With r2SCAN with the gap of HSE06, with independent particles, we obtain for CaLa$_4$Si$_3$O$_{13}$ in P$\bar{3}$ a film extinction coefficient at 193 nm of 0.02 and a n (film, λ = 193 nm) of 2.21.
Calculations on Ca3IrO6 in R-3 with r2SCAN with the gap of HSE06, with independent particles yield a film extinction coefficient at 193 nm of 0.08 and a n (film, λ = 193 nm) of 2.13.
Calculations on Zr$_3$SnO$_8$ in P$\bar{4}$3m with r2SCAN with the gap of HSE06, with independent particles yield a film extinction coefficient at 193 nm of 0.47 and a n (film, λ = 193 nm) of 3.02.
Calculations on CaNiSn$_3$ in Cmmm with r2SCAN, with independent particles yield a film extinction coefficient at 193 nm of 2.17, a n (film, λ = 193 nm) of 0.99 and an absorber thickness for OD = 3 at λ = 193 nm of 52 nm.
Calculations on CsHg3Bi in Cmcm with r2SCAN+rVV10, with independent particles yield a film extinction coefficient at 193 nm of 1.33, a n (film, λ = 193 nm) of 0.81 and an absorber thickness for OD = 3 at λ = 193 nm of 86 nm.
Calculations on La$_3$Te$_2$S in P$\bar{3}$m1 with r2SCAN+rVV10, with independent particles yield a film extinction coefficient at 193 nm of 1.85 and a n (film, λ = 193 nm) of 2.01.
Calculations on Co3Se8 in R-3 with r2SCAN, with independent particles yield a film extinction coefficient at 193 nm of 1.43 and a n (film, λ = 193 nm) of 1.49.
Calculations on AcIr2In2 in P4/nmm with r2SCAN+rVV10, with independent particles yield a film extinction coefficient at 193 nm of 1.69 and a n (film, λ = 193 nm) of 1.88.
With r2SCAN, with independent particles, we obtain for MgFe$_4$ in I4/m a film extinction coefficient at 193 nm of 1.81, a n (film, λ = 193 nm) of 1.69 and an absorber thickness for OD = 3 at λ = 193 nm of 60 nm.
With r2SCAN, with independent particles, we obtain for Ba$_4$UN$_4$ in C2/m a film extinction coefficient at 193 nm of 1.13 and a n (film, λ = 193 nm) of 1.75.
Calculations on Ba$_2$IrO$_4$ in I4/mmm with r2SCAN, with independent particles yield a film extinction coefficient at 193 nm of 1.29, a n (film, λ = 193 nm) of 2.38 and an absorber thickness for OD = 3 at λ = 193 nm of 80 nm.
With r2SCAN with the gap of HSE06, with independent particles, we obtain for ordered Mg$_{0.5}$Cd$_{0.5}$SiAs$_2$ in I$\bar{4}$ a film extinction coefficient at 193 nm of 2.47, a n (film, λ = 193 nm) of 1.65 and an absorber thickness for OD = 3 at λ = 193 nm of 43 nm.
Calculations on Sb$_{16}$Te$_3$ in R$\bar{3}$m with r2SCAN+rVV10, with independent particles yield a film extinction coefficient at 193 nm of 1.73 and a n (film, λ = 193 nm) of 0.91.
With r2SCAN, with independent particles, we obtain for Y$_6$In$_2$N in Fm$\bar{3}$m a film extinction coefficient at 193 nm of 1.92 and a n (film, λ = 193 nm) of 1.01.
Calculations on Ho2Al3Si2 in C2/m with r2SCAN, with independent particles yield a film extinction coefficient at 193 nm of 2.44, a n (film, λ = 193 nm) of 0.98 and an absorber thickness for OD = 3 at λ = 193 nm of 46 nm.
Calculations on Tb$_3$CuO$_6$ in P$\bar{1}$ with r2SCAN+U with the gap of HSE06, with independent particles yield a film extinction coefficient at 193 nm of 0.20 and a n (film, λ = 193 nm) of 1.82.